First-principles data

* H-terminated Ge(111) (one H per surface Ge atom), etch step (*Ge)Si(OH)3 + HF(g) → *GeH + SiF(OH)3(g) (HF breaking the last Si-Ge back bond), cell area 1.25 nm²: HSE06-D3(BJ)//r²SCAN+rVV10 (remark: not checked against measurements) ΔE_ads prior to reaction (< 0 when bound) -0.49 eV, ΣE(isolated products) − ΣE(isolated reactants) -0.89 eV, reaction energy ΔE_r (free reactants to adsorbed products, desorption excluded) -1.20 eV, E_des of the gaseous product 0.30 eV